DFT results

Crystal; Case; Functional; Remark; Isotropic ⁶⁷Zn hyperfine coupling [MHz]; Principal ⁶⁷Zn hyperfine value (smallest in size) [MHz]; Principal ⁶⁷Zn hyperfine value (middle in size) [MHz]; Principal ⁶⁷Zn hyperfine value (largest in size) [MHz]
low-density amorphous structure of InGaZnO4 at 5.24 grams per cubic centimetre; "Zn atom (neighbours O at 1.86, 1.96 and 1.98 Å; nearest metal Zn at 2.87 Å; 2.13 Å from the defect) at an O vacancy (charge +1; the missing O was bonded to 1 In, 1 Ga and 1 Zn; nearest metals In at 1.8 Å, Zn at 2.1 Å, Ga at 2.8 Å, In at 3.0 Å and Ga at 3.3 Å)"; HSE06 on r²SCAN geometries; "not checked against measurements; a learned potential made the glass; the isotropic part lacks core polarization; this form is never the stable one in HSE06"; 8.5; 6.2; 7.6; 11.7